DFT results

SCAN+rVV10 gives Sn3Te (P4/mmm) a density of states within about 0.4 eV of the Fermi level of 0.441 states/eV per atom.
rMS-RPBEl predicts that a 2D sheet of CoSe (No. 166) (number of layers: 4) has a work function of 4.26 eV.
PBEsol predicts that La4Ni3Pt3Mn2Si8 (No. 5) has a density of states within about 0.4 eV of the Fermi level of 0.567 states/eV per atom, a spin polarisation near the Fermi level of -0.74 %, a largest spin moment on one atom of 2.553 μB and an energy of mixing from La2Ni3MnSi4 and La2Pt3MnSi4 in the P-4m2 structure of -4.684 meV/atom.
r2SCAN gives Ta2Ru (Cmcm) a lattice constant a of 3.171 Å, a lattice constant b of 13.62 Å and a lattice constant c of 4.559 Å.
HSE06 predicts that In_Al in Ca2AlGeP (No. 2) (1-in-6 replacement) has a substitution energy of 0.61 eV.
PBEsol gives Cl_O (site 1 of 3) in SnGa2O4 (No. 40) (1-in-24 replacement) a substitution energy of 3.29 eV.
MGGAC predicts that the (100) surface of FePdP (P4/nmm) (7.2 Å film) has a work function of 5.08 eV.
r2SCAN predicts that ZrPdIn2 (No. 63) has a lattice constant a of 4.433 Å, a lattice constant b of 10.48 Å, a lattice constant c of 6.987 Å, a density of 8.746 g/cm³, a mean distance to the nearest neighbour of 2.731 Å and a shortest distance between two atoms of 2.685 Å.
r2SCAN gives a (110)-oriented Ti5Co3Al2 surface (No. 123) (4.0 Å slab) (remark: doubtful) a density of states within about 0.2 eV of the Fermi level of 0.618 states/eV per atom, a spin polarisation near the Fermi level of -7.67 % and a largest spin moment on one atom of 1.215 μB.
PBEsol predicts that FeCo3Ni2 (C2/m) has a magnetic moment of 1.44 μB/atom.
HSE06 predicts that Si_Sn (site 3 of 3) in ordered Sn0.1875Ge0.8125 (No. 8) (1-in-6 replacement) (remark: doubtful: it includes the strain energy of another functional's geometry) has a substitution energy of -0.04 eV.
MACE-MPA-0 (machine-learned potential) predicts that Ag2HgGeS2Te2 (No. 5) has a bulk modulus of 37 GPa.
EAM (force field) predicts that Zr4CoPt (No. 97) has a bulk modulus of 132 GPa.
r2SCAN gives a (001)-oriented LaRuSn surface (No. 12) (14.9 Å slab) a work function of 2.79 eV.
r2SCAN+rVV10 predicts that Ar_i^{0} in CaMnGe2O7 (No. 5) (33 atoms per supercell) has a net spin moment of the cell of 9 μB and a largest spin moment on one atom of 2.638 μB.
WC gives RhPdCu6 (No. 123) a density of states within about 0.4 eV of the Fermi level of 0.667 states/eV per atom.
HSEsol predicts that a (10-10)-oriented Hf3RhPd2Al3 surface (No. 189) (6.2 Å slab) (remark: doubtful: it includes the strain energy of another functional's geometry) has a surface energy of 2.29 J/m2.
PBEsol gives a neutral Ga vacancy in MgLaPd2Ga (I-4m2) (25-atom cell) a density of states within about 0.4 eV of the Fermi level of 0.553 states/eV per atom.
PBEsol gives K3NaNb4O12 (No. 229) a volume of 12.6 Å³/atom.
HSE06 predicts that Mn_Cu (site 2 of 4) in Cu3In2GaSe6 (No. 5) (1-in-6 replacement) (remark: doubtful: it includes the strain energy of another functional's geometry) has a substitution energy of 0.25 eV.
LDA gives a (100)-oriented Fe5Ir surface (No. 65) (8.1 Å slab) a density of states within about 0.2 eV of the Fermi level of 1.175 states/eV per atom, a spin polarisation near the Fermi level of -2.88 % and a largest spin moment on one atom of 2.625 μB.
rMGGAC predicts that V3PtS7Te (R3m) has a calculated band gap of 0.00 eV.
vdW-DF predicts that a (10-11)-oriented Ba4Zn2In surface (No. 166) (9.8 Å slab) has a density of states within about 0.2 eV of the Fermi level of 0.827 states/eV per atom.
HISS gives a (110)-oriented ordered CdS0.5Se0.5 surface (No. 141) (5.9 Å slab) a calculated band gap of 0.00 eV.
r2SCAN gives ordered Ga0.25Al0.75Sb (No. 38) a lattice constant a of 4.368 Å, a lattice constant b of 8.728 Å and a lattice constant c of 12.34 Å.
r2SCAN gives a (100)-oriented SrRh2SiAs surface (No. 107) (8.2 Å slab) a surface energy of 1.16 J/m2.
r2SCAN gives V_Ga^{0} (site 4 of 5) in In2Ga5P4As3 (No. 8) (28 atoms per supercell) a mean outward shift of the defect site's first shell of neighbours of -0.118 Å and a largest shift of a host atom of 0.228 Å.
LDA gives RbKAuAs (No. 40) an electron effective mass of 0.32 m_e.
PBEsol gives Na5AsO4Te (No. 129) a static dielectric constant of 7.0.
r2SCAN+D3(BJ) gives Cl_Se (site 5 of 7) in Hf3ZrSe7Te (No. 156) (1-in-21 replacement) a lattice constant a of 3.760 Å, a lattice constant c of 25.16 Å, a mean distance from the doped site to its 3 nearest neighbours of 2.708 Å and a change in volume per atom of -0.576 %.
MACE-MPA-0 (machine-learned potential) predicts that Be2SnPbPAs3 (No. 1) has a formation energy of -0.11 eV/atom.
PBEsol gives Ca_Ti in Cr3Si-type Ti3Pt (1-in-24 replacement) a substitution energy of 2.69 eV.